intermetallic YbNi4Au (F-43m) | hybrid DFT (HSE06) (remark: doubtful) | heat of formation: -0.14 eV per atom
intermetallic SrAl2PtPb (I4mm) | DFT (r2SCAN) (remark: doubtful: two programs disagree under PBEsol) | cell parameter a: 4.421 Å | unit-cell edge length c: 11.74 Å
vanadium rhodium silicide V6RhSi (Pm-3) | DFT (PBEsol) | DOS within ~0.2 eV of EF: 1.231 states/eV per atom | isotropic shear modulus μ (Hill approximation): 105.4 GPa | polycrystalline Young's modulus (Hill): 272.8 GPa | single-crystal elastic constant C11: 383.6 GPa | single-crystal elastic constant C12: 140.6 GPa | single-crystal elastic constant C44: 95.79 GPa
intermetallic CrRh (P4/mmm) | DFT (r2SCAN) | D_calc: 10.21 g/cm^3 | average distance from each atom to its closest neighbor: 2.607 Å | cell parameter a: 2.623 Å | unit-cell edge length c: 3.664 Å | average of the 12 shortest interatomic distances from the Cr site: 2.612 Å